Calculated properties

At the r²SCAN-D4//ωB97X-D3(BJ) level, the gas-phase ligand exchange TiCl4 + Al(CH3)3 → Ti(CH3)Cl3 + Al(CH3)2Cl (remark: not checked against measurements) shows a relative enthalpy ΔH of the singlet TS in step 2 of 2 at 298 K (separated reactants as zero) of -10.7 kJ/mol.

According to rev-vdW-DF2, the Ti(NH2)Cl adsorbate on the N/Ti-terminated TiN(100) facet has a N-H bond length of the adsorbed species of 1.02 angstrom.

According to PBE0-D3(BJ), the gas-phase reaction V(iPr)4 → V(iPr)3 + iPr has a d(V-C) to the leaving ligand in the reactant of 2.020 angstrom, a Σ(Wiberg-Mayer bond orders) to the leaving ligand of 0.82, a compliance-based force constant of the bond that breaks of 154 N/m, a q_Bader(leaving ligand) in the reactant of -0.42 e and a De to unrelaxed fragments of 254 kJ/mol.

According to r²SCAN ΔSCF on r²SCAN+rVV10 geometries, a surface Si atom (bonded to 3 O and N; 1.9 Å below the surface's top heavy atom; one of 4 alike) of α-cristobalite SiO2(101) surface with 4.9 NH2 groups per nm² (remark: its lab check passed, but had no case like this; one of several forms of this termination; the surface is metastable, as it has a lower form) has a Si 2p3/2 BE (vs. E_vac, one-point calibration to experiment) of 106.82 eV, a Si 2p3/2 BE shift from the substrate signal of -0.20 eV, an initial-state part of BE(Si 2p3/2) − BE(substrate Si 2p3/2) of -0.21 eV and a final-state contribution to the Si 2p3/2 core-level shift relative to the substrate peak of 0.01 eV.

At the DFT-LDA level, layer-ordered wurtzite AlN with B on 16.7% of cation sites, all in every second (0001) cation layer (single-domain configuration, supercell of Al40B8N48, σij = 0 for all components) (remark: the same calculation in r2SCAN+rVV10 missed its lab check) shows a piezoelectric charge coefficient (d33) of 5.5 pm/V, a piezoelectric charge coefficient (d31) of -2.2 pm/V, a piezoelectric charge coefficient (d15) of -2.4 pm/V and a d33,f piezo coefficient of a clamped thin film (c-axis direction) of 4.24 pm/V.

At the transition-state theory on HSE06-D3(BJ)//r²SCAN+rVV10 level, the etch step (*Ge)3GeH + H2O(g) → (*Ge)2GeH(OH) + *GeH (H2O breaking the Ge-Ge back bond) on Ge(111) with a monolayer of H (one on each outermost Ge atom) (supercell cross-section 1.25 nm²) (remark: r2SCAN+rVV10 missed its lab check on barriers) shows a log10 of the reaction rate per free site in s⁻¹ from the gas phase at 1 Torr and 25 °C of -30.1, a log10 of the reaction rate per free site in s⁻¹ from the gas phase at 1 Torr and 250 °C of -16.1, a log10 of the reaction rate per free site in s⁻¹ from the gas phase at 1 Torr and 600 °C of -8.5 and a log10 of the rate constant in s⁻¹ for reaction from the adsorbed state at 25 °C of -23.9.

At the r²SCAN+rVV10 level, the reaction MoCl5 → MoCl4* + Cl* at a full inhibitor layer of acetylacetone (enol) (bound by Hacac → C5H7O2* + ½ H2; 2.5 per nm²) on bare (0001) face of ruthenium (simulation cell cross-section 1.57 nm²) (remark: not checked against measurements; the inhibitors move aside, over an unknown barrier) shows a reaction energy to the adsorbed products, relative to the separated reactants of -3.89 eV.

According to DFT (r2SCAN), Co substituting Si at the coincidence heterointerface of B20-structure CoSi(001) with O-terminated α-quartz SiO2(0001) (one antisite atom per 1.54 nm², 8:7 coincidence of surface cells, 0° rotation, SiO2 strained by 2.9% and 1.8%) (remark: not checked against measurements; an idealized interface, with no sites tried inside the SiO2; the partner has distorted; the host has moments that may be an artifact; the interface was relaxed in a higher electronic state) has a solute segregation energy to the energetically preferred site from a substitutional site in bulk CoSi (negative if bound) of -0.95 eV.

At the ωB97M-V//ωB97X-D3(BJ) level, the gas-phase dissociative ionization e⁻ + Li(MeCp) → Li⁺ + MeCp + 2 e⁻ (remark: not checked against measurements) shows a thermochemical threshold Eth(0 K) of 8.89 eV.

At the PBEsol on r²SCAN geometries level, O on Te's site at the intrinsic stacking fault on (111) in zinc telluride (space group F-43m) (in the q = 0 charge state) (remark: not checked against measurements) shows an E_seg at the site nearest the fault plane, negative for binding of -0.004 eV and a minimum segregation energy among sites near the fault, negative if attractive of -0.008 eV.

At the r²SCAN on r²SCAN+rVV10 geometries level, one H2 molecule in amorphous ZrO2 network (in the ring of 4 Zr and 4 O forming one cell's limiting constriction, whose centre lies 1.55 Å from the nearest atom of the undistorted network, shortest contact 1.33 Å for H···O) (remark: not checked against measurements; a learned potential made the glass; for the intact gas, which may also react with the glass) shows a gas permeation barrier, taken as the maximum insertion energy along the easiest path through the glass with respect to the free gas of 1.77 eV and an ETS − E_min for diffusion (TS: highest point of the easiest path through the glass, min: lowest-energy site) of 1.60 eV.

At the HISS level, near-interface trivalent silicon (two N back bonds, one O back bond), Si2N2O on Si(001) (3.4 Å into a-Si2N2O from interface 2 (EF = E_VBM of Si, μ set by H2 molecules)) (remark: one site in one model; not checked against measurements) shows a ΔEf (q = +1) from the H-terminated site of -0.45 eV, a ΔEf (q = 0) from the H-terminated site of 1.54 eV and a ΔEf (q = -1) from the H-terminated site of 3.40 eV.

According to rev-vdW-DF2, CH3CH2CH* on TiSi2(131) (C54 phase, Si/Ti termination, cell with a < b < c) has a Bader net charge Q_ads of -1.15 e, an adsorption-induced work function shift Δφ for a surface area of 1.11 nm² per adsorbate of -0.46 eV and a highest-frequency harmonic mode of the adsorbate of 3020 cm⁻¹.

At the HSE06 on r²SCAN geometries level, an O atom (bonded to 2 In, 1 Ga and 1 Zn; 3.43 Å from the defect) at interstitial H (charge +1; as a hydroxyl; nearest metals Zn at 2.4 Å, In at 2.6 Å, In at 2.7 Å, Zn at 2.8 Å and Ga at 2.9 Å) in amorphous indium gallium zinc oxide with an atomic ratio of In:Ga:Zn = 2:2:1 (remark: such values missed their lab check; a learned potential made the glass) shows a C_Q (e²qQ/h) of ¹⁷O of -3.59 MHz.

At the r²SCAN+rVV10 level, the band of the antisymmetric C-H stretch of CH3 bonded to Ge (2 modes per cell) at the reacting site after the step SiH3CH3(g) → SiH3* + CH3* (at the two atoms of one dimer (bare Ge and bare Ge)) on otherwise H-covered Si(001)-2×1 (2.4 nm² cell) (remark: not checked against measurements; this method's intensities are noisy on Si and Ge, and weak ones by twofold or more; the product may have lower forms) shows an out-of-plane IR intensity per cell of 0.1 km/mol.

At the r²SCAN+rVV10//rev-vdW-DF2 level, the reaction Al(CH3)2Br* → Al(CH3)2* + Br* on Mo(110) (remark: the same calculation in rev-vdW-DF2 missed its lab check; an earlier saddle may be higher; a reactant or product has no intact minimum) shows a TS energy vs. gas-phase reactant of -2.73 eV.

At the scalar-relativistic r²SCAN level, an isolated neutral H–Cd atom pair (lowest-lying electronic state obtained) shows a gap from the lowest to the next electron configuration found with the atoms 0.25 Å apart of 0.28 eV, a gap from the lowest to the next electron configuration found with the atoms 0.3 Å apart of 0.38 eV, a gap from the lowest to the next electron configuration found with the atoms 0.35 Å apart of 0.45 eV, a gap from the lowest to the next electron configuration found with the atoms 0.4 Å apart of 0.49 eV, a gap from the lowest to the next electron configuration found with the atoms 0.45 Å apart of 0.51 eV and a gap from the lowest to the next electron configuration found with the atoms 0.5 Å apart of 0.53 eV.

At the HSE06 on r²SCAN geometries level, an O atom (bonded to 3 In; to 4 In without the defect; 3.91 Å from the defect) at an O vacancy (charge +2; the missing O was bonded to 4 In; nearest metals In at 2.2 Å, In at 2.4 Å, In at 2.4 Å, In at 2.7 Å and In at 4.0 Å) in amorphous form of In2O3 (remark: such values missed their lab check; a learned potential made the glass) shows a C_Q (e²qQ/h) of ¹⁷O of 4.32 MHz.

At the DLPNO-CCSD(T)/CBS//B3LYP-D4 plus ωB97M-V/SMD solvation level, the Si-N bond-breaking reaction in wet etching of silicon nitride by aqueous F⁻ (cluster model Si(NH2)(OH)2-NH2) (3 additional explicit H₂O, etchant at 1 mol L⁻¹, associative reaction path) (remark: this method missed its lab check) shows a complexation free energy at 25 °C (reactant complex minus separated reactants) of 24.8 kJ/mol, a ΔG_TS1 relative to the sum of the isolated reactants (Si–F bond making, T = 25 °C) of 63.8 kJ/mol, a free-energy difference at 25 °C (first intermediate, an adduct, minus separated reactants) of 35.7 kJ/mol, a free energy of the hydrogen-transfer transition state TS2 with respect to the isolated reactants at 25 °C of 50.8 kJ/mol, a ΔG of the second intermediate vs. separated reactants (adduct, 25 °C) of 34.5 kJ/mol and a Gibbs free energy change for forming the third intermediate (adduct) from the isolated reactants at 25 °C of 28.0 kJ/mol.

According to TASK on r²SCAN geometries, crystalline germanium (Fd-3m) with 2.0×10²⁰ cm⁻³ of gallium impurities occupying 0.463% of the lattice sites (regularly spaced neutral dopants, constrained to the pristine r2SCAN cell, no SO coupling, CBM assigned to the L point) (remark: the same calculation in HSE06 missed its lab check; the band edge that is followed isn't the host's outermost in this method) has a theoretical bandgap shift upon doping, measured between the host-like band edges of -0.013 eV.

According to DFT (PBEsol), the lithium interstitial (Li_i) in cubic yttria (at the lowest point of the migration energy curve) (remark: not checked against measurements) has a trace of the relaxation volume tensor for q = +1, EF at the VBM of 3.8 Å3 and a relaxation volume ΔV_rel of the +1 charge state, Fermi energy at the conduction band edge of 7.9 Å3.

According to DFT (r2SCAN), an O atom (bonded to 2 Ga and 1 Zn; 2.34 Å from the defect) at an O vacancy (charge +2; the missing O was bonded to 3 Ga; nearest metals Ga at 2.3 Å, Ga at 2.6 Å, Ga at 2.8 Å, Ga at 2.8 Å and Zn at 2.9 Å) in amorphous indium gallium zinc oxide with an atomic ratio of In:Ga:Zn = 1:3:2 (remark: not checked against measurements; a learned potential made the glass; without the cell's charged background, about 0.2 eV higher per unit of positive charge; with the core hole its sign may differ) has an O 1s BE shift (initial state only) vs. mean O BE of the defect-free film of -0.05 eV and an initial-state ΔBE(O 1s) vs. the same atom without the defect of 0.17 eV.

According to DFT (r2SCAN), an O atom (bonded to 1 In, 1 Ga and 2 Zn; 3.17 Å from the defect) at interstitial H (charge -1; as a hydroxyl; nearest metals Ga at 2.6 Å, Zn at 2.6 Å, Zn at 2.8 Å, In at 2.9 Å and In at 3.1 Å) in amorphous InGaZnO4 (remark: not checked against measurements; a learned potential made the glass; metals trap two of the electrons, and in HSE06 such forms are almost never as stable as charge +1; without the cell's charged background, about 0.2 eV higher per unit of positive charge; with the core hole its sign may differ) has an O 1s BE shift (initial state only) vs. mean O BE of the defect-free film of -0.08 eV and an initial-state ΔBE(O 1s) vs. the same atom without the defect of -0.45 eV.

At the DFT (r2SCAN) level, the hydrogen-hydrogen pair (H_i–H_i) in c-boron nitride (in the q = 0 charge state) (remark: such values missed their lab check) shows a N 1s binding-energy shift from the defect-free crystal in the initial-state approximation (average of 3 atoms 1.5 Å from the defect center) of 0.07 eV, an initial-state N 1s BE shift vs. pristine bulk (one atom, 2.3 Å from defect center) of 0.28 eV and a N 1s binding-energy shift from the defect-free crystal in the initial-state approximation (average of 3 atoms 2.7 Å from the defect center) of -0.08 eV.

At the ωB97M-V/SMD//B3LYP-D4 with no outer waters and a literature proton hydration energy level, the reaction [TeOF5]⁻ + H2O ⇌ [TeOF5(OH)]²⁻ + H⁺ in aqueous solution (remark: this method missed its lab check; the method's mean absolute error on like measurements is 4.1 log units) shows a −log₁₀ Ka (T = 25 °C) of 14.7 and a standard reaction free energy ΔG° at 25 °C of 83.8 kJ/mol.

At the transition-state theory on ωB97M-V//r²SCAN+rVV10 level, HfCl4 adsorbed on a full inhibitor layer of butanethiol (bound by BuSH + OH* → C4H9S* + H2O; 3.1 per nm²), less one molecule per cell, on a-Ta2O5 (4.7 OH/nm²) (10 Pa gas pressure, 1.27 nm² cell) (remark: not checked against measurements; one patch of a glass that a learned potential made; the slab has a lower form; with estimated vibrations) shows a log₁₀ of the equilibrium fractional surface coverage of the undissociated molecule at 250 °C, reactions excluded of 0.0.

At the harmonic transition-state theory on rev-vdW-DF2 level, the decomposition of chemisorbed or physisorbed Rh(CH2CHCH2) to surface-bound Rh(CH2CHCH) and H on Al/Rh-terminated RhAl(110) (remark: this method missed its lab check on barriers) shows a 200 °C forward rate constant, log10(k/s⁻¹) of 6.4, a 300 °C forward rate constant, log10(k/s⁻¹) of 7.5, a 400 °C forward rate constant, log10(k/s⁻¹) of 8.2 and a 300 °C reverse rate constant per site at unit coverages, log10(k/s⁻¹) of 7.8.

At the HISS level, oxygen vacancy in amorphous indium–gallium–zinc oxide (In:Ga:Zn atomic ratio 3:1:1) (structure 6, 168 atoms per cell) (remark: a learned potential made the glass; not checked against measurements) shows a thermodynamic (+2/0) level measured downwards from the conduction band minimum, with the site optimized separately for each charge state of -0.20 eV.

According to scalar-relativistic ωB97M-V, an isolated neutral F–Pt atom pair (zero of energy at infinitely separated atoms, lowest electronic state obtained) (remark: not checked against measurements) has an interaction energy at a separation of 0.25 Å of 6743.0 eV, an interaction energy at a separation of 0.3 Å of 4334.8 eV, an interaction energy at a separation of 0.35 Å of 2894.0 eV, an interaction energy at a separation of 0.4 Å of 2010.3 eV, an interaction energy at a separation of 0.45 Å of 1438.4 eV and an interaction energy at a separation of 0.5 Å of 1045.9 eV.

At the optB88-vdW//rev-vdW-DF2 level, cyclo[CH2CH2CH2CH2CHCH]* → cyclo[CH2CH2CH2CHCHCH]* + H* on Si-terminated tetragonal WSi2(112) (remark: not checked against measurements) shows a reaction energy with each species adsorbed separately of -0.19 eV.

At the LC-ωPBE-D3(BJ)/SMD//B3LYP-D4 with no outer waters and a literature proton hydration energy level, the aqueous half-reaction [Co(H2O2)(O2)(H2O)4]⁺ + e⁻ ⇌ [Co(HO2)2(H2O)3] + H2O (ligand, in any protonation state: peroxide) (remark: the same calculation in ωB97M-V/SMD missed its lab check; the method's mean absolute error on like measurements is 0.44 V; a ligand is largely a radical, so the oxidation state is only formal) shows a standard reduction potential vs. SHE of 0.40 V.

According to ωB97M-V//ωB97X-D3(BJ), the gas-phase dissociation α-terpinene → C10H15 (SMILES C[C](C)C1=CC=C(C)CC1) + H (parent molecule: 1-isopropyl-4-methyl-1,3-cyclohexadiene) (remark: not checked against measurements) has a D_0 of 3.29 eV.